Calculated properties

otherwise H-passivated 4H-SiC(000-1) surface with bilayer-high steps, reaction C2H5* → H* + C2H4(g) (β-hydride elimination; the group's β H atom goes to the Si atom that bore the alkyl) at two neighbouring atoms of a step's edge (Si-C2H5 and Si-H), surface cell area 2.62 nm²
functional: transition-state theory on r2SCAN+rVV10
remark: not checked against measurements
log₁₀ of the first-order rate constant for barrier crossing at 1100 °C, in s⁻¹: 1.8
log₁₀ of the first-order rate constant for barrier crossing at 1350 °C, in s⁻¹: 3.6
log₁₀ of the first-order rate constant for barrier crossing at 1600 °C, in s⁻¹: 5.0

extra Ru atom in phosphosilicate glass with one P to eight Si, charge state +1, averaged over cells
functional: DD-PBE0 on r2SCAN geometries
remark: not checked against measurements; the glass is a bond-switching model
activation barrier for moving 10 Å from the ground-state site: 1.08 eV

oxygen vacancy (V_O) close to the interface between amorphous Al2O3 and amorphous SiO2, 3.7 Å from interface 1 in a-Al2O3, coordinated by 3 Al
functional: HISS
remark: one site in one model; a metastable level in HSE06; the same calculation in HSE06 missed its lab check
defect level (+1/0) above EV of a-Al2O3: 3.24 eV

Ga on Sn's site in free-standing monolayer SnS (puckered)
functional: HSE
remark: not checked against measurements
neutral formation energy referenced to solid Ga and α-Sn: 0.47 eV

amorphous SiO2 with 4.1 OH per 100 Å² of surface, reaction O-[C3H9Si]* + Zr(NMe2)4 → O-Zr(NMe2)3* + [C3H9Si]NMe2 (Zr(NMe2)4 = tetrakis(dimethylamido)zirconium) at a full inhibitor layer of (dimethylamino)trimethylsilane (bound by SiMe3(NMe2) + H* → SiC3H9* + C2H7N; 2.8 per nm²), in-plane cell area 1.45 nm², pressure of the gas 10 Pa
functional: transition-state theory on r2SCAN+rVV10
remark: not checked against measurements; one patch of a glass that a learned potential made; the slab has a lower form; with estimated vibrations
lg(A/s⁻¹) for the forward reaction of the adsorbed reactant, T = 250 °C: 8.7
decadic logarithm of the rate coefficient in s⁻¹ for reaction out of the adsorbed state at 250 °C: -12.6

sapphire (Al2O3), interstitial Cl atom (Cl_{i})
functional: DD-RSH-CAM
remark: this charge state isn't settled
shortest Cl–O bond length, q = +5: 1.48 angstrom
shortest Cl–O bond length, q = +3: 1.73 angstrom

In-Ga-Zn oxide (amorphous, 5:1:6 metal atomic ratio), metal with a share of the trapped electrons at interstitial H (charge -1; with two electrons trapped on metals)
functional: HSE06 ΔSCF on r2SCAN geometries
remark: not checked against measurements; a learned potential made the glass; most sites may ionize in a larger cell; some sites aren't minima in HSE06; most sites include a lasting rearrangement of the glass; most sites are probably less stable than at charge +1
1σ scatter in ΔEB(In 3d) over 17 sites where the atom is In: 0.20 eV
1σ scatter in ΔEB(Zn 2p) over 7 sites where the atom is Zn: 0.32 eV

antipolar orthorhombic (Pbca) Hf0.5Zr0.5O2 with Gd on 6.25% of the cation sites and compensating vacancies on 1.56% of the O sites, clamped to the polar phase's (111) plane at -1% biaxial strain, in its own lowest orientation, one quasi-random Hf15Zr15Gd2O63 cell
functional: HSE06 on r2SCAN+rVV10 geometries
remark: not checked against measurements; 4f levels left out
HOMO energy relative to the polar Pca2_1 film, anion-aligned: -0.09 eV
conduction-band offset relative to the polar Pca21 film (anion-aligned): 0.03 eV